Computed values

rhombohedral LaAuGa2 in R-3m ((0001)-plane biaxial strain: +1.5%) was studied in DFT (PBEsol), where its V/N equals 21.7 Å3/atom.
monoclinic InGa2BAsP3 in Cm was studied in MS1, where its V/N equals 19.8 Å3/atom.
monoclinic POFCl2 in P21/c (at 8 GPa) was studied in HSE06+D3(BJ), where its V/N equals 15.6 Å3/atom.
Within PET-OMat-S (machine-learned potential), monoclinic Mn2FeCo3Si6 in C2/m is found to have a V/N of 10.7 Å3/atom.
Within PET-OMat-S (machine-learned potential), CrB-type YSi in Cmcm (uniaxial [100] strain of -1.6%) is found to have a V/N of 21.5 Å3/atom.
Within HSE06 hybrid DFT, tetragonal CaNiSn in P4/nmm is found to have a V/N of 22.7 Å3/atom.
monoclinic Ba4Mg2BiAsSb2 in Pm was studied in PET-MAD-S 1.6 (machine-learned potential), where its V/N equals 37.1 Å3/atom.
Within BEEF-vdW, hexagonal Ag2ScAlO4 in P-6m2 ((2,2) superlattice) is found to have a V/N of 13.0 Å3/atom.
Within PET-MAD-S 1.6 (machine-learned potential), orthorhombic MgPd5 in Cmmm ((001)-plane biaxial strain: -1.2%) is found to have a V/N of 14.9 Å3/atom.
Within MACE-MPA-0 (machine-learned potential), Al2AsSb in R3m (+3% uniaxial strain along [0001]) is found to have a V/N of 26.7 Å3/atom.
LaZrGe in Fmmm was studied in MACE-MPA-0 (machine-learned potential), where its V/N equals 25.8 Å3/atom.
trigonal LaAg2InO4 in P-3m1 was studied in DFT-LDA, where its V/N equals 16.7 Å3/atom.
Within optPBE-vdW, trigonal HfSn3S6Te2 in P3m1 is found to have a V/N of 26.2 Å3/atom.
Within PET-MAD-S 1.6 (machine-learned potential), tetragonal ordered Hf2.5Zr0.5Rh2Cu in I4/mmm is found to have a V/N of 17.2 Å3/atom.
Within DFT (PBEsol), tetragonal TaVMoRu in P4mm is found to have a V/N of 14.8 Å3/atom.
tetragonal ordered Na0.5Li0.5GaS2 in I-4 was studied in GAM, where its V/N equals 22.6 Å3/atom.